Formula & Space group & System & Theory & Result \\
\hline
Ti$_2$HfScSb$_2$(100) & No. 107 & 7.9 Å thick film & r²SCAN+SOC & density of states within about 0.2 eV of the Fermi level 1.230 states/eV per atom \\
TaHf$_4$N$_4$(101) & No. 87 & 11.4 Å thick film & r²SCAN+SOC & density of states within about 0.2 eV of the Fermi level 0.462 states/eV per atom \\
ZnRu$_4$V$_3$ & No. 166 & - & r2SCAN & density of states within about 0.2 eV of the Fermi level 0.656 states/eV per atom \\
Ga$_3$CoZr$_2$(10$\bar{1}$0) & No. 194 & 4.5 Å thick film & HSE06 & density of states within about 0.2 eV of the Fermi level 0.526 states/eV per atom; largest spin moment on one atom 1.843 μB \\